crystal & symmetry & case & theory & adsorption energy of whole NH3 in r2SCAN [eV] \\
\hline
SmGaSb$_{2}$(131) surface & C222$_{1}$, No. 20 & - & r2SCAN meta-GGA & -1.14 \\
Dy$_{3}$Sb$_{2}$Te(010) surface & Immm, No. 71 & - & r2SCAN meta-GGA & -1.10 \\
CaNiAl$_{4}$(010) surface & Cmcm, No. 63 & - & r2SCAN meta-GGA & -0.85 \\
MgZrGa$_{2}$(111) surface & P4/mmm, No. 123 & - & r2SCAN meta-GGA & -0.87 \\
MgAl2Ge2 & P-3m1 & (0001) surface & r2SCAN meta-GGA & -1.03 \\
Zr$_{2}$ZnGa$_{3}$(31-1) surface & Cm, No. 8 & - & r2SCAN meta-GGA & -1.20 \\
ZnSc$_{6}$S$_{4}$(130) surface & Cmcm, No. 63 & - & r2SCAN meta-GGA & -1.02 \\
BaCu2Ga3 & Cmcm & (100) surface & r2SCAN meta-GGA & -0.59 \\
Zr3Mn2Ga6 & Pmmn & (011) surface & r2SCAN meta-GGA & -1.02 \\
Re4As5S4 & F-43m & (100) surface & r2SCAN meta-GGA & -1.20 \\
CoNi$_{3}$Si$_{4}$(010) surface & Pm, No. 6 & - & r2SCAN meta-GGA & -0.93 \\
Ta6Cr3Co3C2 & Imm2 & (101) surface & r2SCAN meta-GGA & -1.40 \\
Sc$_{2}$SbS(111) surface & Pnma, No. 62 & - & r2SCAN meta-GGA & -1.29 \\
Fe$_{3}$AlC(10-11) surface & R-3m, No. 166 & - & r2SCAN meta-GGA & -0.90 \\
CuAu-ordered In$_{0.5}$Al$_{0.5}$As(112) surface & - & - & r2SCAN meta-GGA & -1.53 \\
SrZnIn$_{3}$(101) surface & I4mm, No. 107 & - & r2SCAN meta-GGA & -0.75 \\
Sc$_{2}$BiSe(10-10) surface & P-6m2, No. 187 & - & r2SCAN meta-GGA & -1.36 \\
Th$_{5}$Pb$_{3}$(10-12) surface & P6$_{3}$/mcm, No. 193 & - & r2SCAN meta-GGA & -1.00 \\
TiNb$_{4}$C$_{4}$(31-2) surface & C2/m, No. 12 & - & r2SCAN meta-GGA & -0.96 \\
Sc$_{5}$AsTe$_{5}$(010) surface & C2/m, No. 12 & - & r2SCAN meta-GGA & -1.11 \\
Sc$_{5}$Zr$_{3}$N$_{8}$(01-12) surface & R-3m, No. 166 & - & r2SCAN meta-GGA & -0.69 \\
B1 indium monophosphide(100) surface & - & - & r2SCAN meta-GGA & -0.57 \\
Mg17Al11Si & Cm & (001) surface & r2SCAN meta-GGA & -0.91 \\
Sc5SnS4 & C2/m & (101) surface & r2SCAN meta-GGA & -0.98 \\